{"formula": "solid C12H36AsClN2Si4 (SMILES C[Si](C)(C)N([As](Cl)N([Si](C)(C)C)[Si](C)(C)C)[Si](C)(C)C)", "case": "molecular crystal, space group Pbca, 8 formula units per primitive cell", "xc": "rev-vdW-DF2", "shortest intermolecular C···H distance [Å]": 2.89}